Computed values

According to r²SCAN+rVV10, the reaction In(CH3)3(g) → In(CH3)2* + CH3* (dissociative adsorption) at two bonded surface atoms (bare Si and bare Si) on otherwise H-saturated Si(110) (1.25 nm² cell) (remark: not checked against measurements) has a ΔE_ads before reaction (negative if bound) of -0.83 eV and a reaction energy relative to the separated reactants of -3.27 eV.

At the r²SCAN+rVV10 level, the etch step (*Ge)3GeCl + HCl(g) → (*Ge)2GeCl2 + *GeH (HCl breaking the Ge-Ge back bond) on Ge(111) with every top Ge atom bearing a single Cl (1.25 nm² cell) (remark: not checked against measurements) shows an adsorption energy of the reactant in the initial state, negative when bound of -0.15 eV and a reaction energy from the separated reactants to the product of 1.14 eV.

According to HSE06-D3(BJ)//r²SCAN+rVV10, the reaction N-H* + AlCl3 → N-AlCl2* + HCl (first ligand exchange) on α-cristobalite SiO2(101) with 4.9 NH2 per nm² (1.63 nm² cell) (remark: not checked against measurements; the surface is metastable, as it has a lower form) has a ΔE_ads before reaction (negative if bound) of -2.44 eV, an energy of reaction between isolated reactants and isolated products of -0.98 eV, a reaction energy at the most stable site found, from separated reactants to separated products of -1.03 eV, a reaction energy from separated reactants to adsorbed products, before desorption of -1.49 eV and a desorption energy of the gaseous product of 0.51 eV.